a (010)-oriented ordered Hf0.5Ti0.5Ni surface (P2_1/m) (film thickness 7.9 Å) was studied in MACE-MPA-0 (machine-learned potential), where its surface energy equals 1.9 J/m².